Computed values

hydroxylated α-cristobalite SiO2(101) with 4.9 single silanols per nm², reaction O-MoCl4* + SiH4 → O-MoHCl3* + SiH3Cl (ligand swap with a co-reactant; following O-H* + MoCl5 → O-MoCl4* + HCl; the grafted Mo is bonded to one O of the surface), lateral cell area of 1.63 nm² by RPBE//r2SCAN+rVV10 (remark: not checked against measurements) -> ΔE_ads before reaction (negative if bound) 0.26 eV, reaction energy from separated reactants to separated products -0.06 eV, reaction energy from separated reactants to adsorbed products, before desorption 0.31 eV, energy required to desorb the gaseous product -0.36 eV
Si(100)-(2×1):Cl with one Cl on each dimer atom, etch step Cl2(g) → Cl (held as an anion, near the surface but with no covalent bond to it) + Cl (on the site's own Si and its neighbour Si), with the surface's Si-Si (the named bond) parted (the first reaction of Cl2 near the Si-Si dimer bond of (*Ge)2(*SiCl)SiCl; Ge in place of two of the site's Si neighbours), A = 1.18 nm² per surface cell by rev-vdW-DF2//r2SCAN+rVV10 (remark: not checked against measurements) -> adsorption energy of the reactant in the initial state, negative when bound -0.16 eV, reaction energy from the separated reactants to the product -0.17 eV